Simulation summary

In<sub>3</sub>GaAlP<sub>2</sub>As<sub>3</sub> [Cm] | PBE0 | calculated VBM–CBM gap: 1.9 eV
zincblende SiGe | GFN1-xTB (tight binding) | volume: 23 Å^3/atom